Task: estimate the rVV10 result for a vanadium-for-niobium substitution (next to 4 S and 2 Se) in NbWSSe3 in No. 25 (1 in 4).
Answer: substitution energy 0.74 eV

Q: What does r2SCAN give for the point defect Al_Nb^0 in ordered Nb3Al0.5Ga0.5 in No. 200 (32-atom cell)?
A: The mean outward shift of the defect site's first shell of neighbours is 0.022 Å and the largest shift of a host atom is 0.116 Å.